First-principles data

We ran r2SCAN on L21 Cu₂TiAl (331) and found that its surface energy is 2.06 J/m². When cubic perovskite BaMoO₃ (210) is calculated with r2SCAN, the surface energy is 1.47 J/m². We ran r2SCAN on the (111) surface of HfCuSiAs (space group P4/nmm) and found that its surface energy is 1.52 J/m². We ran r2SCAN on MnNi₃Ge₂ (101) (space group P2₁/m) and found that its surface energy is 1.23 J/m². When a (110) slab of NbFeSb (niobium iron antimonide) (space group F4̄3m) (spin polarisation off) is calculated with r2SCAN, the surface energy is 2.12 J/m². When BaTaO₃ (100) (space group Pm3̄m) is calculated with r2SCAN, the surface energy is 1.28 J/m². We ran r2SCAN on Ti₈W₇ (110) (space group P4₂/mnm) and found that its surface energy is 2.63 J/m². We ran r2SCAN on the (031) surface of La3AlGe (space group Pmc21) and found that its surface energy is 0.94 J/m².